Computed values

We ran HISS on one extra H2O molecule (intact or dissociated into two OH groups) in a-InGaZnO₄ (cooling rate 3 K/ps) (at a site beside a void where it rests at charge 0 as two hydroxyls, with O bonded to Zn at 1.94 Å, Zn at 2.10 Å, In at 2.24 Å, and O bonded to Zn at 2.13 Å, In at 2.23 Å, In at 2.26 Å) (remark: a learned potential made the glass; not checked against measurements, and a related check on crystals missed; one site in one model) and found that its energy as two hydroxyls less that as the whole molecule is -0.67 eV.